C2H2N6O4 (P21/c) (at 4.5 GPa) was studied in rVV10, where its lowest Γ-point phonon frequency excluding acoustic modes (imaginary reported as negative) equals 47.98 1/cm.

YbAu2 (Fd-3m) was studied in r²SCAN (remark: doubtful: two programs disagree under PBEsol), where its near-Fermi-level density of states (DOS, window half-width ≈ 0.2 eV) equals 0.543 states/eV per atom.

Au2SnS2Se (Cmc21) was studied in GGA-PBEsol, where its formation energy equals -0.13 eV/atom.

Within LAK, InB3N2Sb2 (Pmm2) is found to have a near-Fermi-level density of states (DOS, window half-width ≈ 0.2 eV) of 0.064 states/eV per atom.

Within LDA, Co2Al5 (R-3m) (spins ferromagnetic) is found to have a magnetic moment of 0.12 μB/atom.

Ni2AuAgPb4 (P2/m) was studied in PET-OMat-S (machine-learned potential), where its lowest Γ-point phonon frequency excluding acoustic modes (imaginary reported as negative) equals 38.92 1/cm.

lithium niobate-type ZnGeO3 was studied in TASK, where its median photon energy of the optical transitions equals 12.00 eV.

Within PBEsol+DMFT, TaNi7 (Fm-3m) is found to have a calculated band-gap energy of 0.00 eV.

Within SCAN, HfLi4Zn (F-43m) is found to have a calculated band-gap energy of 0.00 eV.

CaTiF6 (Fm-3m) (+2% biaxial strain in the (001) plane, other dimensions held) was studied in GLLB-SC (remark: doubtful), where its orientationally averaged effective hole mass (harmonic average) equals 7.490 m_e.

GeSi5C6 (P-4m2) was studied in GFN1-xTB (tight binding), where its Voigt–Reuss–Hill shear modulus equals 132.5 GPa, its Hill-averaged Young's modulus equals 325.1 GPa, its C11 equals 399.1 GPa, its C12 equals 58.22 GPa and its C13 equals 137.3 GPa.

CsRb2ReO4 (I-4) was studied in GGA-PBEsol, where its lowest Γ-point phonon frequency excluding acoustic modes (imaginary reported as negative) equals 51.01 1/cm, its mean electronic dielectric constant ε∞ equals 3.325 and its mean long-wavelength refractive index equals 1.823.

Sc5AgS8 (F-43m) (+1% biaxial strain in the (111) plane) was studied in GGA-PBEsol, where its volume per atom equals 21.6 Å3/atom.

Within GGA-PBEsol, Ti2CoNiGe2 (Pmc21) is found to have a formation energy of -0.71 eV/atom.

Within BEEF-vdW, Fe7Ni2 (P-3m1) (+3.6% biaxial strain in the (0001) plane) is found to have a magnetic moment of 2.19 μB/atom.

Within GGA-PBEsol, Ag7Ni2Sn3 (P3m1) is found to have a volume per atom of 17.7 Å3/atom.